Calculated properties

1. gas-phase addition pathway from MoO2Br2 + H2 to Mo(OH)2Br2: ωB97X-D3(BJ) H-H distance (broken bond, in the product) 4.20 Å, H-H Mayer bond order (broken bond, in the product) 0.00, H-O distance (new bond in the product) 0.97 Å, H-O Mayer bond order (new bond in the product) 0.93, Hirshfeld charge on the Mo in the product 0.71 e
2. the reaction Ti(N(CH3)2)3(Cp)* → Ti(cyclo[CCHCHCHCH])(N(CH3)2)3* + H* on Si-terminated C49-TiSi2(021) (axes a < c < b): harmonic transition-state theory on RPBE//rev-vdW-DF2 (remark: the reactant is unbound in this method, so this means little) log10 of the forward rate constant in s⁻¹ (200 °C) -1.6, log10 of the forward rate constant in s⁻¹ (300 °C) 0.9, log10 of the forward rate constant in s⁻¹ (400 °C) 2.7
3. m-HfO2, Cu_i center, net spin 1 μB at charge +2 and 0 μB at charge +1: r²SCAN + one-dimensional multiphonon theory with HSE06 coupling (remark: one vibration describes it poorly; other routes probably dominate; depends on where the coupling is taken; such values missed their lab check badly, and real capture can be far faster) direct multiphonon capture cross-section at 300 K (electron capture at charge +2) 7.6e-21 cm²
4. amorphous InGaZnO4 (a-InGaZnO4), Ga atom (neighbours O at 1.88, 1.89, 1.95, 1.99 and 2.09 Å; nearest metal Zn at 3.08 Å; 2.48 Å from the defect) at interstitial H (charge +1; as a hydroxyl; nearest metals Ga at 2.4 Å, Ga at 2.5 Å, Zn at 2.7 Å, Ga at 3.0 Å and Ga at 3.1 Å): r2SCAN meta-GGA (remark: such values missed their lab check; a learned potential made the glass) quadrupole coupling C_Q of ⁷¹Ga -17.7 MHz, field-gradient asymmetry η 0.58
5. two-HF pathway for Si–N cleavage of the silicon nitride model cluster Si(OH)3-N(SiH3)2 in water, 3 further explicit waters, etchant at 1 mol/L, its parts already together, an alternative to the lowest path found, associative path: ωB97M-V/SMD//B3LYP-D4 (remark: this method missed its lab check; ωB97M-V's Si-N barriers are far below those from measured etch rates) Gibbs energy barrier at 25 °C (largest rise from the reactants or any minimum reached first) 68.9 kJ/mol
6. Al2O3 on InGaZnO4 (both amorphous), O atom (bonded to 3 Al at 1.79 to 1.81 Å; 2.8 Å from the defect's centre; 1.5 Å into the amorphous Al2O3 from the interface) at an O vacancy with added N (charge -1; 0.1 Å into the amorphous InGaZnO4 from the interface) in a stack: HSE06 ΔSCF (remark: atoms' shifts narrowly missed their lab check; one small model of the interface; includes a wider rearrangement of the stack; the band offset between the layers probably has the wrong sign) core-level O 1s binding-energy shift (relative to the mean line inside the amorphous InGaZnO4 without the defect) 0.79 eV
7. gaseous ZrMeCl2, name: dichloro(methyl)zirconium: ωB97X-D3(BJ) Zr-C distance 2.197 Å, Zr-Cl distance (center to ligand) 2.347 Å, C-Zr-Cl angle 116 degrees, Cl-Zr-Cl angle 128 degrees
8. SF4 on unpassivated, bare Rh(111), coverage 1.01 per nm², intact: r²SCAN+rVV10 (remark: this method missed its lab check) adsorption energy (negative if bound) -1.48 eV
9. nonpolar layered hexagonal GaN with its layers held flat and magnesium substituting for 8.33% of the cations and oxygen for 8.33% of the anions, stress-free, one quasi-random Ga44Mg4N44O4 cell: r²SCAN+rVV10 effective coordination number of O 3.3, mean bond length of O 1.949 Å
10. clean TiN(100) surface, F atom (bonded to W, and to Ti of the surface; one of 4 alike) of intact adsorbed WF6, coverage 0.86 per nm²: PBEsol ΔSCF on r²SCAN+rVV10 geometries (remark: not checked against measurements) core-level F 1s binding-energy shift (relative to F bonded to W in gaseous WF6, after adding the adsorbate-free surface's work function) -5.60 eV
11. amorphous Al2O3 with 7.2 F per nm², Ga atom (bonded to 3 C, and to O of the surface) of intact adsorbed GaMe3, coverage 0.90 per nm²: r²SCAN ΔSCF on r²SCAN+rVV10 geometries (remark: not checked against measurements; one small patch, and a learned potential made the glass; the surface is metastable, as it has a lower form; at best metastable, as a reacted form is lower; a bond of the surface opens) core-level Ga 2p3/2 binding-energy shift (relative to Ga bonded to 3 C in gaseous GaMe3) 0.90 eV, initial-state part of the Ga 2p3/2 shift (relative to Ga bonded to 3 C in gaseous GaMe3) 1.78 eV, final-state (screening) part of the Ga 2p3/2 shift (relative to Ga bonded to 3 C in gaseous GaMe3) -0.88 eV
12. gas-phase silyl group transfer between WCl5 and SiH4 producing W(SiH3)Cl4 and HCl: PBE0-D3(BJ)//ωB97X-D3(BJ) (remark: not checked against measurements; strong spin-orbit coupling is left out) activation enthalpy at 298 K (from separated reactants, doublet path) 89.6 kJ/mol
13. rock-salt ScSe (space group Fm-3m, No. 225), r2SCAN structure: HSE06 + Boltzmann transport with a constant mean free path (remark: not checked against measurements; the lattice has imaginary phonons at 295 K in one or more functionals) transverse orbital magnetoresistance Δρ/ρ (averaged over three axes, with field times mean free path at 100 T nm) 0.74 %, transverse orbital magnetoresistance Δρ/ρ (averaged over three axes, with field times mean free path at 1000 T nm) 12 %, longitudinal orbital magnetoresistance Δρ/ρ (averaged over three axes, with field times mean free path at 100 T nm) 0.46 %, longitudinal orbital magnetoresistance Δρ/ρ (averaged over three axes, with field times mean free path at 1000 T nm) 3.6 %
14. oxidation of the Si–Si bond in the silicon cluster model SiH(SiH3)2-SiH3 by ClO⁻ in aqueous solution, 3 further explicit waters, etchant at 1 mol/L, one-step oxidation: ωB97M-V/SMD//B3LYP-D4 (remark: this method missed its lab check) Gibbs energy of the reactant complex relative to the separated reactants (25 °C) 36.9 kJ/mol, Gibbs energy of the transition state relative to the separated reactants (2 Si-O bonds form, Si-Si breaks and O-Cl breaks, 25 °C) 55.6 kJ/mol, Gibbs energy of the product complex relative to the separated reactants (25 °C) -444.7 kJ/mol
15. germanium (space group Fd-3m) substitutionally doped with aluminum to 6.8×10²⁰ atoms/cm³ (1.56 atomic percent), periodic array of neutral dopants, at the undoped r2SCAN lattice, no spin-orbit coupling, conduction band edge taken at L: LAK on r²SCAN geometries (remark: the same calculation in HSE06 missed its lab check) rise of the absorption edge 0.564 eV, optical effective mass of the holes 0.300 m_e, unscreened plasma energy 1.77 eV
16. clean Ir(111), O atom (bonded to Mo, and to Ir of the surface) of intact adsorbed MoOCl4, coverage 0.98 per nm²: r²SCAN ΔSCF on r²SCAN+rVV10 geometries (remark: its lab check passed, but had no case like this; partly dissociated, with a bond stretched by over 18%; at best metastable, as a reacted form is lower) core-level O 1s binding energy (from the Fermi level, calibrated to one measured line) 530.12 eV
17. restructured amorphous SiO2 surface bearing OH groups following uptake of 5.5 HCl per nm², reaction HCl(g) → HCl(surface, split or whole), 1.45 nm² cell: r²SCAN+rVV10 (remark: not checked against measurements; a rebuilt layer, which a real surface needn't reach; one patch of a glass that a learned potential made) mean reaction energy (from zero up to this coverage) -0.46 eV, mean reaction energy (from 4.1 per nm² up to this coverage) -0.30 eV
18. ionizing collision of an electron with a free RuH(PF3)4 molecule producing Ru(PF3)4 + H⁺ + 2e: B2GP-PLYP-D3(BJ)//ωB97X-D3(BJ) (remark: not checked against measurements) thermochemical threshold energy at 0 K 16.16 eV
19. otherwise hydrogen-covered silicon (110) surface, reaction NH3(g) → NH2* + H* (dissociative adsorption) at two top atoms that surface each other across a trough (bare Si and bare Si), 1.25 nm² cell: r²SCAN+rVV10 zero-point correction to the activation barrier (from the adsorbed state) -0.15 eV, zero-point correction to the transition-state energy (relative to the separated reactants) -0.04 eV, zero-point correction to the adsorption energy before reaction 0.11 eV, zero-point correction to the reaction energy (from the separated reactants to the product) -0.02 eV
20. wurtzite GaN with 4.17% Zn and 2.08% Nb on the cation sublattice, stress-free, one quasi-random Ga45Zn2NbN48 cell: r²SCAN+rVV10 (remark: not checked against measurements) longitudinal sound speed along c at open circuit 7.99 km/s
21. the aqueous cleavage of the Zr-N bond of Zr(OH)3-NH2 (a cluster model of the oxidised surface of a nitride of Zr) by HCl, 3 further explicit waters, etchant at 1 mol/L, its parts already together, a path on which the metal first binds the new group: PBE0-D3(BJ)/SMD//B3LYP-D4 (remark: this method missed its lab check; includes the metal's uptake of water; the metal may hold too few waters) Gibbs energy of the reactant complex relative to the separated reactants (25 °C) -124.4 kJ/mol, Gibbs energy of the first transition state relative to the separated reactants (Zr-Cl forms, 25 °C) -85.4 kJ/mol, Gibbs energy of the intermediate relative to the separated reactants (with the bond whole and a new group other than water on the metal, 25 °C) -122.9 kJ/mol, Gibbs energy of the second transition state relative to the separated reactants (Zr-N breaks, 25 °C) -72.6 kJ/mol, Gibbs energy of the product complex relative to the separated reactants (25 °C) -116.8 kJ/mol
22. single gas-phase pair of neutral Fe and Hg atoms, lowest electronic state found, spin-unrestricted: scalar-relativistic MP2 (remark: less sure, as one determinant describes the pair poorly; unlike r2SCAN's) net number of unpaired spins (1.6 Å apart) 2
23. gaseous MoOF3, name: trifluorooxomolybdenum: binary-encounter-Bethe (BEB) theory on Hartree-Fock orbitals with an ωB97M-V threshold (remark: not checked against measurements; Hartree-Fock's electronic state may differ from DFT's) peak total electron-impact ionization cross section 7.41 Å², electron energy at the peak of the ionization cross section 118 eV
24. Si0.5Ge0.5(100), with OH on each dimer's Si and H on its Ge, on alternate sides of the row, O atom (in O2; bonded to O, and to Si of the surface; one of 2 alike) of reacted O2 (inserted into a surface Si-Si bond), coverage 0.82 per nm²: PBEsol ΔSCF on r²SCAN+rVV10 geometries (remark: not checked against measurements; one random arrangement of the alloy; other products may be lower; less sure, as electrons probably drifted into a level that the hole pulls down) core-level O 1s binding-energy shift (relative to O bonded to 2 H in gaseous H2O) -3.87 eV